Computed values

r2SCAN+rVV10 run on O2 on an otherwise clean Au(111) surface, intact molecule, surface coverage 0.86 nm^-2 (remark: the real surface's reconstruction is left out) finished: distortion energy of the surface on adsorption = 0.00 eV, adsorbate deformation energy = 0.00 eV, interaction energy between the distorted adsorbate and distorted surface = -0.16 eV, nonlocal vdW term of the adsorption energy = -0.11 eV, change in zero-point vibrational energy on adsorption = 0.01 eV, largest harmonic wavenumber of the adsorbed species = 1587 cm⁻¹